DFT-HSE06 gives a neutral vacancy on the zinc sublattice in vanadium zinc nitride (V2ZnN) (R-3m) (simulation box of 28 atoms) a density of states within about 0.4 eV of the Fermi level of 0.408 states/eV per atom.
DFT-r2SCAN predicts that the (11-20) surface of ZrPd2O6 (P-31m) (5.1 Å film) has a surface energy of 1.54 J/m².
DD-r²SCANH gives a neutral vacancy on the nitrogen sublattice (site 3 of 8) in scandium indium gallium nitride (Sc4InGa3N8) (P3m1) (simulation box of 48 atoms) a theoretical gap between filled and empty levels of 0.000 eV.
DFT-PBEsol predicts that the (010) surface of Hf2CoAu (P21/m) (8.3 Å film) has a work function of 4.15 eV.
PBEsol+DMFT gives the (10-11) surface of FeRh4Si2 (R-3m) (6.9 Å film) a theoretical band gap of 0.00 eV.
SOGGA11 gives magnesium tin zinc oxide (Mg3Sn2ZnO6) (Pm) a theoretical widest gap near the Fermi level of 1.804 eV and a theoretical gap between filled and empty levels of 1.804 eV.
DFT-r2SCAN gives a neutral vacancy on the thorium sublattice in thorium iridium germanide (ThIr2Ge2) (P4/nmm) (simulation box of 40 atoms) a mean outward shift of the defect site's first shell of neighbours of -0.018 Å and a largest shift of a host atom of 0.113 Å.
r²SCAN+rVV10 predicts that the neutral titanium self-interstitial in Ti-Co compound Ti5Co3 (P6_3/mcm) (simulation box of 32 atoms) has a density of states within about 0.4 eV of the Fermi level of 0.878 states/eV per atom.